DFT results

Crystal & Symmetry & Case & Method & Electronic DOS in a window of about ±0.4 eV centered on the Fermi energy [states/eV per atom] \\
\hline
Hf4Nb2C3N3 & P2/m & neutral Nb vacancy (next to 4 C and 2 N), 24-atom cell & PBEsol & 0.223 \\